Compound	Space group	Case	Method	Remark	Result
interstitial O near the interface of amorphous SiO2 on amorphous InGaZnO4	-	3.7 Å into the amorphous InGaZnO4 from interface 1, bonded to 1 O at charge +2, bonded to 2 Ga + 1 In at charge -2, Fermi level at the VBM of amorphous InGaZnO4, against O2 molecules	DFT-HSE06	one site in one model; includes a wider rearrangement of the stack; its depth differs with its charge; not checked against measurements	formation energy for a defect charge of +1 0.04 eV
interstitial nitrogen just below the Al/Ni-terminated (110) surface of NiAl	-	N adlayer at 10.0 at./nm² (7 at./cell), most weakly held atom buried at its energetically preferred site 2.15–4.3 Å down, rest of the layer still on the surface	BEEF-vdW on rescaled rev-vdW-DF2 geometries	the same calculation in rev-vdW-DF2 missed its lab check on pure metals; the layer reconstructs the surface, and other reconstructions may be lower; reference state: metastable, as a structure with a displaced host atom lies over 1 eV lower	energy relative to the N adatom 1.19 eV
reaction HfCp2(NH)Cl2* → HfCp2Cl2* + NH* on Hf/N-terminated HfN(100)	-	-	r²SCAN+rVV10//rev-vdW-DF2	the same calculation in rev-vdW-DF2 missed its lab check; only an estimate, as no saddle converged	activation barrier relative to the adsorbed reactant 2.85 eV
Si3H8* → SiH3SiH2SiH2* + H* on Si-terminated TaSi2(10-12) with 11.8 Si/nm² preadsorbed	-	supercell area of 1.53 nm²	harmonic transition-state theory on r²SCAN+rVV10//rev-vdW-DF2	the same calculation in rev-vdW-DF2 missed its lab check on clean surfaces' barriers	log10 of the rate constant of the forward reaction in s⁻¹ at 200 °C 7.7; log10 of the rate constant of the forward reaction in s⁻¹ at 300 °C 8.4; log10 of the rate constant of the forward reaction in s⁻¹ at 400 °C 8.9; log10 of the reverse reaction rate per site in s⁻¹ at unit coverages and 300 °C -3.3; log10 of the reaction probability per gas-surface collision at 300 °C -3.2
clean Si0.5Ge0.5(001)-(2×1) surface	-	band of the antisymmetric deformation of CH3 bonded to Si (2 modes per cell) at the reacting site after the step SiH3CH3(g) → SiH2CH3* + H* (at the two atoms of one dimer (bare Si and bare Si)), 2.5 nm² surface cell	r²SCAN+rVV10	the product may have lower forms	lowest harmonic frequency in the band 1438 cm^-1; harmonic frequency ω of the band's highest-frequency mode 1444 cm^-1
a single Sn adatom on Si(111), with one H on each top Si atom	-	-	r²SCAN+rVV10	it has partly or wholly broken a bond of the surface	shortest distance to an H atom at the most stable adsorption site 1.78 angstrom; zad − z_top(clean) at the lowest-energy site 1.05 angstrom; net atomic charge from Bader analysis at the most stable site 0.64 e; adatom local spin magnetic moment, magnitude, by Hirshfeld analysis at the energetically most favorable site 0.00 μB
beta-Ga2O3	C2/m	C on O's site next to Zn on Ga's site, charge 0, spin 1/2, on the Ga site with 4 O at a mean 1.84 Å and the O site with 3 Ga at a mean 1.87 Å, about C1 symmetry, nucleus: Ga with 4 O at 1.80 to 2.00 Å, 2.8 Å from the atom with the most spin	DFT-HSE06	-	⁶⁹Ga quadrupole coupling constant 49.9 MHz; quadrupolar asymmetry parameter ηQ 0.49; site spin magnetisation (Voronoi-cell integration) 0.012 electrons; s-orbital spin population in the atom's PAW sphere 0.004 electrons; p-projected spin magnetization within the atom's PAW sphere 0.009 electrons; d-orbital spin population in the atom's PAW sphere 0.001 electrons
the reaction CH3OH* → CH3* + OH* on Mo(321) precovered with 1.2 PhEt per nm²	-	1.67 nm² cell, PhEt: ethylbenzene	harmonic transition-state theory on RPBE//rev-vdW-DF2	-	log10 of the rate constant of the forward reaction in s⁻¹ at 200 °C 4.3; log10 of the rate constant of the forward reaction in s⁻¹ at 300 °C 5.7; log10 of the rate constant of the forward reaction in s⁻¹ at 400 °C 6.8; log10 of the reverse reaction rate per site in s⁻¹ at unit coverages and 300 °C -16.6
CaAu2	Imma	averaged over orientations, single crystal with fully diffuse surfaces	r²SCAN + spin-orbit coupling + a Boltzmann size-effect model	not checked against measurements; its bulk resistivity comes from a calculation that missed its lab check	resistivity at 295 K for a film thickness of 5 nm 30.7 μΩ-cm; resistivity at 295 K for a film thickness of 10 nm 22.5 μΩ-cm; resistivity at 295 K for a film thickness of 20 nm 18.1 μΩ-cm; resistivity at 295 K for a film thickness of 50 nm 15.4 μΩ-cm
nitrogen ingress at the (10-10) face of ruthenium	-	most weakly bound atom of a 4.3 atoms/nm² N adlayer (3 per cell), the rest remaining adsorbed, from its most stable subsurface site within 2.15 Å of the surface to its most stable site at a depth of 2.15–4.3 Å	r²SCAN+rVV10 on rescaled rev-vdW-DF2 geometries	not checked against measurements	Ea (overall, without ZPE) 2.29 eV
magnesium monoxide (MgO)	Fm-3m	Al-vacancy pair (Al_{Mg}–V_{Mg}), 0 charge state, S = 1/2, symmetry close to Cs	DD-PBE0 on HSE06 geometries	HSE06, which gave the structure, may spread the hole too far; its structure isn't quite that of the measured centre	sum of Al atomic spin populations 0.00 electrons; sum of Mg atomic spin populations -0.01 electrons; sum of O atomic spin populations 1.01 electrons
polar Pca2_1 HfO2(001) slab between the (110) faces of two molybdenum electrodes shorted together	-	8 cation planes thick, bcc Mo strained to fit the film, abrupt single-domain model, polarization counted from cubic fluorite, with 1/2 O added and 1/2 H added for each outermost cation at its top interface, polarized toward the top interface	r²SCAN+rVV10	not checked against measurements	electric field in the film perpendicular to the interfaces (positive in the polarisation direction) -0.8 MV/cm